Simulation summary

r2SCAN ΔSCF on r2SCAN+rVV10 geometries gives a surface Zr atom (bonded to 6 O, and to O of the adsorbate; 1.6 Å below the adsorbate-free surface's top heavy atom) beside reacted tBuCOOH (split into C5H9O2 (on Zr) and H (on O)) on hydroxyl-covered monoclinic ZrO₂(-111) with a bridging OH density of 4.5 × 10¹⁴ cm⁻² (coverage 0.75 per nm²) (remark: its lab check passed, but had no case like this; other products may be lower; less sure for a transition metal in a compound) a core-level Zr 3d5/2 binding-energy shift (relative to the substrate's own line) of -0.02 eV, an initial-state part of the Zr 3d5/2 shift (relative to the substrate's own line) of -0.15 eV and a final-state (screening) part of the Zr 3d5/2 shift (relative to the substrate's own line) of 0.13 eV.